DFT results

HSE06 run on monoclinic HfO2 [P2_1/c], C_O–C_O pair, lowest-energy configuration for each charge state (remark: not checked against measurements) finished: lowest eigenvalue of the elastic dipole tensor in charge state 0 (positive for lattice expansion) = 0.6 eV, middle principal value of the elastic dipole tensor Pij at q = 0 (positive = expands the crystal) = 8.5 eV, largest principal value of the elastic dipole tensor in charge state 0 (positive for lattice expansion) = 21.3 eV
DD-r2SCAN run on 4H-SiC, O_i center, lowest-energy configuration for each charge state (remark: not checked against measurements) finished: algebraically smallest eigenvalue of Pij, the elastic dipole tensor, in the +1 charge state with EF at the valence-band edge (positive if the crystal expands) = 6.2 eV, elastic dipole tensor, middle principal component, q = +1, EF at VBM, positive if the defect expands the lattice = 9.6 eV, largest principal value of the elastic dipole tensor in charge state +1 with the Fermi level at the VBM (positive for lattice expansion) = 28.1 eV